DFT results

- substrate-free GeO₂ film (tetragonal rutile, P42/mnm) with (110) orientation and 6 layers of cations, (2×1) slab cell, clean, 2 La-for-Ge substitution and 1 V_O per 36 Å² surface unit cell, dopants in the surface cation plane: r2SCAN on r2SCAN+rVV10 geometries (remark: the same calculation in r2SCAN+rVV10 missed its lab check) dopant segregation energy (mid-film reference, negative when segregation is favored) -0.905 eV per La
- freestanding (111)-oriented ZrO₂ thin film 6 cation layers thick, cut from the ferroelectric orthorhombic Pca2_1 phase, polar axis c, with 1 × (OH⁻ added on the positive face and H⁺ added on the negative face), doped with 1 La for Zr and 1 interstitial H per 46 Å² cell, dopants in the outermost cation layer at the polarization's negative face: one-shot HSE06 on r2SCAN+rVV10 orbitals and geometries (remark: the same calculation in r2SCAN+rVV10 missed its lab check) dopant segregation energy (mid-film reference, negative when segregation is favored) -2.080 eV per La